Computed values

Ta (tantalum metal) [P4$_2$/mnm], helium hopping between interstitial positions, in the fastest direction, nearly isotropic, under 1 bar of He, as if the solution stayed dilute and no compound formed
functional: RPBE + harmonic transition-state theory on rescaled r²SCAN geometries and vibrations
remark: not checked against measurements
log₁₀[Φ/(atoms m⁻¹ s⁻¹)] at 100 °C: -36.1
log₁₀[Φ/(atoms m⁻¹ s⁻¹)] at 400 °C: -12.9
log₁₀[Φ/(atoms m⁻¹ s⁻¹)] at 800 °C: -2.1